First-principles data

amorphous InGaZnO4 (cooled at 3 K/ps), Zn atom (bonded to 4 O; 3.89 Å from the defect) at an O vacancy (charge 0; the missing O was bonded to 1 In and 2 Ga; nearest metals Ga at 1.5 Å, Ga at 1.7 Å, In at 2.4 Å, In at 3.2 Å and Ga at 3.6 Å)
functional: LAK on r2SCAN geometries
remark: such values missed their lab check; a learned potential made the glass
⁶⁷Zn quadrupole coupling constant (C_Q): 22.6 MHz